First-principles data

Calculations on Ni$_4$PtZn$_5$ (P4/mmm) with r²SCAN yield a N_3d(E$_F$) of Ni in states/(eV·Ni atom) of 0.34, a N_5d(E$_F$) of Pt in states/(eV·Pt atom) of 0.14 and a N_3d(E$_F$) of Zn in states/(eV·Zn atom) of 0.009.
With r²SCAN, we obtain for ScPd$_2$ (Pnma) a reflection dip wavelength λ$_{dip}$ of 430 nm and a reflectance R(λ$_{dip}$) of 43 %.